At the revPBE+U level, the manganese sulfide MnS (space group R-3m) (ε_[0001] = +0.8%, uniaxial) shows a calculated band gap of 2.3 eV. At the TPSS level, C1 N1 Nb1 Ta1 (space group P3m1) shows a calculated band gap of 0.0 eV. According to RPBE+D3, Al2 Cu6 Ga1 In3 O12 (space group P-31m) ((0001)-plane biaxial strain: +2%) has a calculated band gap of 0.6 eV. At the PW91 level, the Fe-Co-Pt-Ni compound FeCoPtNi (space group Pmmm) ((001)-plane biaxial strain: +1.6%) shows a calculated band gap of 0.0 eV.